Simulation summary

Crystal & Case & Functional & Remark & Result \\
\hline
TS(Co(CH$_{2}$CHCH$_{2}$)(CO)$_{3}$ + SiH$_{2}$Cl$_{2}$ → Co(SiHCl$_{2}$)(CO)$_{3}$ + CH$_{3}$CHCH$_{2}$, gas-phase silylation) & singlet-state reaction & ωB97X-D3(BJ) & - & bond-breaking Co···C distance 2.11 angstrom; Mayer bond order of the scissile cobalt–carbon bond 0.78; bond-breaking H···Si distance 2.48 angstrom; Mayer bond order of the scissile hydrogen–silicon bond 0.05; Co···Si separation in the nascent bond 2.23 angstrom; Mayer bond order of the incipient Co···Si bond 0.86 \\
exchange reaction Co(CH$_{2}$CHCH$_{2}$)(CO)$_{3}$(g) + BH$_{3}$(g) → CoH(CO)$_{3}$(g) + BH$_{2}$CH$_{2}$CHCH$_{2}$(g) & - & ωB97X-D3(BJ) & - & distance between the Co and C atoms of the reacting bond in the first reactant 1.99 angstrom; Mayer bond index for the Co-C bond that reacts in the first reactant 1.93; Co partial charge in the first reactant (Hirshfeld scheme) -0.02 e; internuclear distance of the reacting B–H bond in the second reactant 1.20 angstrom; Mayer bond order (MBO) of the reactive B–H bond in the second reactant 0.98; net atomic charge of B in the second reactant from Hirshfeld analysis 0.18 e \\
the gas-phase silylation Co(CH2CHCH2)(CO)3 + SiH4 → Co(SiH3)(CO)3 + CH3CHCH2 & - & ωB97X-D3(BJ) & - & distance between the Co and C atoms of the reacting bond in the first reactant 1.99 angstrom; Mayer bond index for the Co-C bond that reacts in the first reactant 1.93; Co partial charge in the first reactant (Hirshfeld scheme) -0.02 e; internuclear distance of the reacting H–Si bond in the second reactant 1.48 angstrom; Mayer bond order (MBO) of the reactive H–Si bond in the second reactant 0.96 \\
product-side complex on the gas-phase ligand-exchange pathway from Co(CH$_{2}$CHCH$_{2}$)(CO)$_{3}$ + BH$_{3}$ to CoH(CO)$_{3}$ + BH$_{2}$CH$_{2}$CHCH$_{2}$ & spin multiplicity 1 & ωB97X-D3(BJ) & - & Co–C separation for the bond that undergoes scission in the reaction 2.11 angstrom; Mayer bond index of the Co-C bond that the reaction cleaves 1.11; B–H separation for the bond that undergoes scission in the reaction 1.45 angstrom; Mayer bond index of the B-H bond that the reaction cleaves 0.31; d(Co–H) for the bond formed by the reaction 1.54 angstrom; bond order (Mayer) of the Co–H bond formed on going from reactants to products 0.55 \\
the gas-phase silylation Co(CH2CHCH2)(CO)3 + Si2H6 → Co(SiH3)(CO)3 + SiH3CH2CHCH2 & - & ωB97X-D3(BJ) & - & distance between the Co and C atoms of the reacting bond in the first reactant 1.99 angstrom; Mayer bond index for the Co-C bond that reacts in the first reactant 1.93; Co partial charge in the first reactant (Hirshfeld scheme) -0.02 e; length of the Si-Si bond of the second reactant that undergoes reaction 2.33 angstrom; Mayer bond order of the reacting Si–Si bond in the second reactant 0.95; Si Hirshfeld charge (reaction site, second reactant) 0.2 e \\
the transition state of the gas-phase ligand exchange Co(CH2CHCH2)(CO)3 + AlCl3 → CoCl(CO)3 + Al(CH2CHCH2)Cl2 & singlet path, step 1 of 2 & ωB97X-V & - & Co–C separation for the bond that undergoes scission in the reaction 2.12 angstrom; Mayer bond index of the Co-C bond that the reaction cleaves 1.23; Al–Cl separation for the bond that undergoes scission in the reaction 2.15 angstrom; Mayer bond index of the Al-Cl bond that the reaction cleaves 1.03; d(Co–Cl) for the bond formed by the reaction 3.43 angstrom; bond order (Mayer) of the Co–Cl bond formed on going from reactants to products 0.07 \\
gaseous Co(CO)(NO)⁺ & doublet, cation of: carbonyl(nitrosyl)cobalt & ωB97X-D3(BJ) & - & r(Co-C) 1.954 angstrom; r(Co-N) 1.803 angstrom; angle between the Co–C and Co–N bonds 151 ° \\
gaseous Co(C2H4) & name: (ethylene)cobalt & ωB97X-D3(BJ) & a ground state's spin is unsure & distance between the central Co atom and a coordinating C atom 1.967 angstrom \\
product-side complex on the gas-phase silylation pathway from Co(CH$_{2}$CHCH$_{2}$)(CO)$_{3}$ + SiH$_{2}$Cl$_{2}$ to Co(SiHCl$_{2}$)(CO)$_{3}$ + CH$_{3}$CHCH$_{2}$ & spin multiplicity 1 & ωB97X-D3(BJ) & - & Co–C separation for the bond that undergoes scission in the reaction 2.11 angstrom; Mayer bond index of the Co-C bond that the reaction cleaves 1.13; H–Si separation for the bond that undergoes scission in the reaction 4.34 angstrom; Mayer bond index of the H-Si bond that the reaction cleaves 0.00; d(Co–Si) for the bond formed by the reaction 2.25 angstrom; bond order (Mayer) of the Co–Si bond formed on going from reactants to products 0.85 \\
the product complex of the gas-phase reaction CoCp(CO)2 + Si(NH2)4 → Co(NHSi(NH2)3)(CO)2 + CpH & singlet; second reactant: a molecular model of an amino group; surface modeled: silicon nitride & ωB97X-D3(BJ) & - & Co–C separation for the bond that undergoes scission in the reaction 3.66 angstrom; Mayer bond index of the Co-C bond that the reaction cleaves 0.00; H–N separation for the bond that undergoes scission in the reaction 2.69 angstrom; Mayer bond index of the H-N bond that the reaction cleaves 0.03; d(Co–N) for the bond formed by the reaction 1.87 angstrom; bond order (Mayer) of the Co–N bond formed on going from reactants to products 0.69 \\
transition state of the gas-phase protolysis CoCp2 + HCOOH → Co(HCOO)Cp + CpH & reaction path with 2S+1 = 2 & ωB97X-D3(BJ) & - & bond-breaking Co···C distance 2.22 angstrom; Mayer bond order of the scissile cobalt–carbon bond 0.93; bond-breaking H···O distance 1.23 angstrom; Mayer bond order of the scissile hydrogen–oxygen bond 0.44; Co···O separation in the nascent bond 1.95 angstrom; Mayer bond order of the incipient Co···O bond 0.49 \\
the gas-phase protolysis Co(CH2CHCH2)(CO)3 + HCl → CoCl(CO)3 + CH3CHCH2 & - & ωB97X-D3(BJ) & - & distance between the Co and C atoms of the reacting bond in the first reactant 1.99 angstrom; Mayer bond index for the Co-C bond that reacts in the first reactant 1.93; Co partial charge in the first reactant (Hirshfeld scheme) -0.02 e; internuclear distance of the reacting H–Cl bond in the second reactant 1.28 angstrom; Mayer bond order (MBO) of the reactive H–Cl bond in the second reactant 0.99 \\
transition state of the gas-phase reaction CoCp(CO)2 + Si(NH2)4 → Co(NHSi(NH2)3)(CO)2 + CpH & singlet path; second reactant: a molecular model of an amino group; surface modeled: silicon nitride & ωB97X-D3(BJ) & another of the model's groups binds in the highest saddle, which may lie too low & bond-breaking Co···C distance 2.75 angstrom; Mayer bond order of the scissile cobalt–carbon bond 0.23; bond-breaking H···N distance 1.38 angstrom; Mayer bond order of the scissile hydrogen–nitrogen bond 0.30; Co···N separation in the nascent bond 1.96 angstrom; Mayer bond order of the incipient Co···N bond 0.60 \\
the gas-phase protolysis CoCp2 + N2H4 → Co(NH2NH)Cp + CpH & - & ωB97X-D3(BJ) & - & distance between the Co and C atoms of the reacting bond in the first reactant 2.08 angstrom; Mayer bond index for the Co-C bond that reacts in the first reactant 2.18; Co partial charge in the first reactant (Hirshfeld scheme) 0.12 e; internuclear distance of the reacting H–N bond in the second reactant 1.02 angstrom; Mayer bond order (MBO) of the reactive H–N bond in the second reactant 0.99 \\
product complex of the gas-phase reaction CoCp(CO)2 + SiCl(OSiH3)3 → CoCl(CO)2 + Si(OSiH3)3(cyclo[CHCHCHCHCH]) & singlet; second reactant: a molecular model of a chloride; surface modeled: silica & ωB97X-D3(BJ) & - & Co–C separation for the bond that undergoes scission in the reaction 2.01 angstrom; Mayer bond index of the Co-C bond that the reaction cleaves 2.52; Si–Cl separation for the bond that undergoes scission in the reaction 3.12 angstrom; Mayer bond index of the Si-Cl bond that the reaction cleaves 0.10; d(Co–Cl) for the bond formed by the reaction 2.27 angstrom; bond order (Mayer) of the Co–Cl bond formed on going from reactants to products 0.72 \\
product complex of the gas-phase protolysis CoCp2 + HCl → CoCpCl + CpH & in the doublet electronic state & ωB97X-D3(BJ) & - & Co–C separation for the bond that undergoes scission in the reaction 2.12 angstrom; Mayer bond index of the Co-C bond that the reaction cleaves 1.04; H–Cl separation for the bond that undergoes scission in the reaction 4.90 angstrom; Mayer bond index of the H-Cl bond that the reaction cleaves 0.00; d(Co–Cl) for the bond formed by the reaction 2.18 angstrom; bond order (Mayer) of the Co–Cl bond formed on going from reactants to products 0.91 \\
reactant-side complex (gas-phase ligand exchange, Co(CH$_{2}$CHCH$_{2}$)(CO)$_{3}$ + BH$_{3}$ → CoH(CO)$_{3}$ + BH$_{2}$CH$_{2}$CHCH$_{2}$) & spin multiplicity 1 & ωB97X-D3(BJ) & - & Co–C separation for the bond that undergoes scission in the reaction 2.04 angstrom; Mayer bond index of the Co-C bond that the reaction cleaves 1.85; B–H separation for the bond that undergoes scission in the reaction 1.29 angstrom; Mayer bond index of the B-H bond that the reaction cleaves 0.57; d(Co–H) for the bond formed by the reaction 1.65 angstrom; bond order (Mayer) of the Co–H bond formed on going from reactants to products 0.37 \\
the gas-phase ligand exchange Co(CH2CHCH2)(CO)3 + AlCl3 → CoCl(CO)3 + Al(CH2CHCH2)Cl2 & - & ωB97X-D3(BJ) & - & distance between the Co and C atoms of the reacting bond in the first reactant 1.99 angstrom; Mayer bond index for the Co-C bond that reacts in the first reactant 1.93; Co partial charge in the first reactant (Hirshfeld scheme) -0.02 e; internuclear distance of the reacting Al–Cl bond in the second reactant 2.07 angstrom; Mayer bond order (MBO) of the reactive Al–Cl bond in the second reactant 1.27; net atomic charge of Al in the second reactant from Hirshfeld analysis 0.54 e \\
gaseous Co(CO)(NO)(N2) & name: carbonyl(dinitrogen)(nitrosyl)cobalt & ωB97X-D3(BJ) & - & r(Co-C) 1.822 angstrom; min. Co-N distance (centre to ligand) 1.709 angstrom; center-to-ligand d$_{max}$(Co–N) 1.954 angstrom; narrowest C–Co–N angle 109 °; θ$_{max}$(C–Co–N) 122 °; N-Co-N bond angle 123 ° \\
product complex of the gas-phase reaction CoCp(CO)2 + Si(CH3)(OSiH3)3 → Co(CH3)(CO)2 + Si(OSiH3)3(cyclo[CHCHCHCHCH]) & singlet; second reactant: a molecular model of a methyl; surface modeled: a low-k organosilicate & ωB97X-D3(BJ) & - & Co–C separation for the bond that undergoes scission in the reaction 2.00 angstrom; Mayer bond index of the Co-C bond that the reaction cleaves 2.21; Si–C separation for the bond that undergoes scission in the reaction 5.02 angstrom; Mayer bond index of the Si-C bond that the reaction cleaves 0.00; d(Co–C) for the bond formed by the reaction 2.00 angstrom; bond order (Mayer) of the Co–C bond formed on going from reactants to products 0.94 \\
gaseous Co(CO)(NO)(N2)⁻ & doublet, anion of: carbonyl(dinitrogen)(nitrosyl)cobalt & ωB97X-D3(BJ) & - & r(Co-C) 1.759 angstrom; min. Co-N distance (centre to ligand) 1.717 angstrom; center-to-ligand d$_{max}$(Co–N) 1.815 angstrom; narrowest C–Co–N angle 103 °; θ$_{max}$(C–Co–N) 130 °; N-Co-N bond angle 127 ° \\